Within PBEsol+D3(BJ), KSe₃Br in R3m (remark: doubtful) is found to have a hole effective mass (harmonic mean over directions) of 1.902 m_0.
rock-salt lithium iodide (+1.5% biaxial strain in the (001) plane) was studied in DFT-PBEsol (remark: doubtful), where its hole effective mass (harmonic mean over directions) equals 0.654 m_0.
Within PBEsol+D3(BJ), cubic BaF2 in Fm-3m (at 5 GPa) (remark: doubtful) is found to have a hole effective mass (harmonic mean over directions) of 2.984 m_0.
zinc-blende indium(III) phosphide in F4̄3m (+3% uniaxial strain along [001], other dimensions held) was studied in DFT-PBE (remark: doubtful: the gap is so narrow that the bands may be inverted), where its hole effective mass (harmonic mean over directions) equals 0.057 m_0. In the lab, unstrained InP (F-43m) shows a hole mass of 0.64 m_e.
Within DFT-r2SCAN, magnesium cyanamide in R3̄m is found to have a hole effective mass (harmonic mean over directions) of 1.171 m_0.
Within DFT (LDA), B₃N₂P in I4̄m2 (remark: doubtful) is found to have a hole effective mass (harmonic mean over directions) of 0.280 m_0.
Within GLLB-SC, B4 magnesium selenide (+2% biaxial strain in the (0001) plane, other dimensions held) is found to have a hole effective mass (harmonic mean over directions) of 0.607 m_0.
wurtzite germanium carbide (at 1.5 GPa) was studied in TPSS, where its hole effective mass (harmonic mean over directions) equals 0.459 m_0.
Within DFT-r2SCAN, Al₄P₃N in R3m is found to have a hole effective mass (harmonic mean over directions) of 0.409 m_0.
ordered Mg₀.₅Zn₀.₅Se in R3̄m was studied in DFT-PBEsol (remark: doubtful: the gap is so narrow that the bands may be inverted), where its hole effective mass (harmonic mean over directions) equals 0.522 m_0.
Within DFT-r2SCAN, AlBP₂ in P3m1 (+0.5% biaxial strain in the (11-20) plane) is found to have a hole effective mass (harmonic mean over directions) of 0.410 m_0.
TiSiC₂ in P3m1 was studied in DFT-PBEsol, where its hole effective mass (harmonic mean over directions) equals 0.324 m_0, its Hill shear modulus equals 77.68 GPa, its isotropic Young's modulus in the Voigt–Reuss–Hill (VRH) scheme equals 203.7 GPa, its stiffness matrix element C11 equals 347.6 GPa and its stiffness matrix element C12 equals 133.4 GPa.
Within PW91, zinc-blende CdSe in F-43m (-2.4% uniaxial strain along [001]) is found to have a hole effective mass (harmonic mean over directions) of 0.127 m_0, a ΔE vs. the undeformed cell of 1.350 meV atom⁻¹ and an applied uniaxial stress (σ > 0 for tension) of -0.543 GPa. In the lab, unstrained CdSe (P63mc) shows a hole mass of 0.6 m_e (density-of-states).
zinc-blende gallium(III) phosphide (+0.8% biaxial strain in the (001) plane) was studied in AM05, where its hole effective mass (harmonic mean over directions) equals 0.206 m_0, its ΔE vs. the undeformed cell equals 1.007 meV atom⁻¹ and its average in-plane normal stress (+ tensile, − compressive) equals 1.109 GPa. Experiment gives unstrained GaP (sphalerite, F-43m) a hole mass of 0.67 m_e.
w-boron arsenide was studied in mBJ, where its hole effective mass (harmonic mean over directions) equals 0.319 m_0.
Within DFT-PBEsol, Al2PAs in I-42d is found to have a hole effective mass (harmonic mean over directions) of 0.289 m_0, a Hill shear modulus of 42.51 GPa, an isotropic Young's modulus in the Voigt–Reuss–Hill (VRH) scheme of 108.2 GPa, a stiffness matrix element C11 of 117.6 GPa and a stiffness matrix element C12 of 60.19 GPa.
Mg2SiO4 in Fd-3m (at 2.5 GPa) was studied in BLYP (remark: doubtful), where its hole effective mass (harmonic mean over directions) equals 3.236 m_0.
BGaP₂ in P4̄m2 was studied in DFT-PBE, where its hole effective mass (harmonic mean over directions) equals 0.245 m_0.
famatinite-type In₀.₂₅Ga₀.₇₅P (on the lattice of InAl3P4) was studied in DFT-PBEsol, where its hole effective mass (harmonic mean over directions) equals 0.194 m_0.
Within r2SCAN+rVV10, wurtzite AlN in P63mc (-2% biaxial strain in the (0001) plane) is found to have a hole effective mass (harmonic mean over directions) of 0.912 m_0, a ΔE vs. the undeformed cell of 13.68 meV atom⁻¹ and an average in-plane normal stress (+ tensile, − compressive) of -10.72 GPa.
Within PBEsol+SOC, GeSi3 in P3m1 (remark: doubtful: the gap is so narrow that the bands may be inverted) is found to have a hole effective mass (harmonic mean over directions) of 0.204 m_0.
ordered Mg₀.₅Zn₀.₅O in P4̄m2 (+2% biaxial strain in the (100) plane) was studied in DFT-PBEsol, where its hole effective mass (harmonic mean over directions) equals 0.787 m_0, its Hill shear modulus equals 43.58 GPa, its isotropic Young's modulus in the Voigt–Reuss–Hill (VRH) scheme equals 116.6 GPa, its ΔE vs. the undeformed cell equals 5.758 meV atom⁻¹ and its average in-plane normal stress (+ tensile, − compressive) equals 4.364 GPa.
Within PBE+D3(BJ), CsAu in Pm-3m (-3.6% uniaxial strain along [001], other dimensions held) is found to have a hole effective mass (harmonic mean over directions) of 0.150 m_0, a ΔE vs. the undeformed cell of 3.470 meV atom⁻¹ and an applied uniaxial stress (σ > 0 for tension) of -0.789 GPa.
K₂PdC₂ in P3̄m1 (+1.5% uniaxial strain along [0001], other dimensions held) was studied in DFT-PBEsol (remark: doubtful), where its hole effective mass (harmonic mean over directions) equals 0.798 m_0.